DFT results

1. Ge, Co in an interstitial position, at the measured lattice, charge +1, spin 1, about Td symmetry: HSE total net spin on cobalt atoms 1.89 electrons, total net spin on germanium atoms 0.11 electrons
2. diamond cubic Si (Fd-3m), Ga on Si's site next to interstitial Co, charge 0, spin 1, about C3v symmetry: PBEsol on HSE06 geometries total net spin on cobalt atoms 1.31 electrons, total net spin on gallium atoms 0.10 electrons, total net spin on silicon atoms 0.59 electrons
3. zinc-blende SiGe, Co on the Si site, an ordered alloy, charge -2, spin 3/2, about Td symmetry: r2SCAN on HSE06 geometries total net spin on cobalt atoms 2.18 electrons, total net spin on germanium atoms 0.45 electrons, total net spin on silicon atoms 0.37 electrons